DFT results

monoclinic BaSrPb<sub>4</sub>Te<sub>6</sub> (C2/m, No. 12) by mTASK (remark: doubtful) -> m<sub>h</sub>* (harmonic average over directions) 0.293 mₑ
tetragonal diplatinum silicide by rMS-RPBEl -> calculated E<sub>gap</sub> 0.00 eV
monoclinic CdZn<sub>3</sub>Se<sub>3</sub>Te (Cm, No. 8), -3% uniaxial deformation along [001] by HSE06 -> lowest optical phonon frequency at Γ (imaginary shown as negative) 35.62 cm^-1
CaCd2As2 (I4/mmm) by rMGGAC (remark: doubtful: the run may have ended in a false, metastable or unconverged electronic or spin state) -> calculated lowest direct band-gap energy E<sub>dir</sub> 0.492 eV
rhombohedral Mg<sub>3</sub>Zn<sub>2</sub>Se<sub>5</sub> (R-3m, No. 166) by r²SCAN -> V/N 19.8 Å3/atom
cubic rubidium hexafluorotantalate (RbTaF<sub>6</sub>) (Fm-3m, No. 225), +3% strain along [111], no Poisson relaxation by evGW0@r2SCAN -> calculated E<sub>gap</sub> 11.94 eV
triclinic Ca<sub>4</sub>HfGe<sub>3</sub>O<sub>12</sub> (P-1, No. 2) by PBEsol -> lowest optical phonon frequency at Γ (imaginary shown as negative) 116.9 cm^-1, mean high-frequency relative permittivity 4.449, directionally averaged long-wavelength refractive index 2.109
rhombohedral W<sub>4</sub>Pt (R-3m, No. 166) by PBEsol -> room-temperature resistivity 44.6 uOhm cm